| Crystal | Case | Theory | Remark | Result |
|---|---|---|---|---|
| the aqueous cleavage of the Si-O bond of Si(NHSiH3)(OSiH3)(OH)-OSiH3 (a cluster model of silicon oxynitride) by HF with H3O⁺ | 3 further explicit waters, etchant at 1 mol/L, its parts already together, associative path | PBE0-D3(BJ)/SMD//B3LYP-D4 | this method missed its lab check | Gibbs free energy barrier at 25 °C (largest rise from the reactants or any preceding minimum) 43.5 kJ/mol; log10(k_Eyring/s⁻¹) per bond at 25 °C with 1 mol/L pre-associated etchant 5.2 |
| the aqueous oxidation of the Si-Si bond of SiH2(OH)-Si(SiH3)(GeH3)2 (a cluster model of SiGe) by peracetic acid | 3 further explicit waters, etchant at 1 mol/L, an alternative to the lowest path found, one-step oxidation | LC-ωPBE-D3(BJ)/SMD//B3LYP-D4 | this method missed its lab check | Gibbs free energy barrier at 25 °C (largest rise from the reactants or any preceding minimum) 107.0 kJ/mol |
| aqueous oxidation of the Si-Si bond of SiH2(SiH3)-SiH3 (a cluster model of silicon) by H2O2 with H3O⁺ | 3 further explicit waters, etchant at 1 mol/L, its parts already together, one-step oxidation | LC-ωPBE-D3(BJ)/SMD//B3LYP-D4 | this method missed its lab check | Gibbs free energy barrier at 25 °C (largest rise from the reactants or any preceding minimum) 161.9 kJ/mol; log10(k_Eyring/s⁻¹) per bond at 25 °C with 1 mol/L pre-associated etchant -15.6 |
| aqueous reaction between the OH⁻ anion and Si(OH)3-F that breaks the Si–F bond | 3 further explicit waters, etchant at 1 mol/L, associative path | ωB97M-V/SMD//B3LYP-D4 | this method missed its lab check | Gibbs free energy barrier at 25 °C (largest rise from the reactants or any preceding minimum) 47.8 kJ/mol; log10 of the Eyring rate constant per bond (s⁻¹) at 25 °C and 1 M etchant 4.4; common logarithm of the per-bond second-order rate constant k_2 in L mol⁻¹ s⁻¹ (Eyring theory, 25 °C, infinite dilution) 8.7 |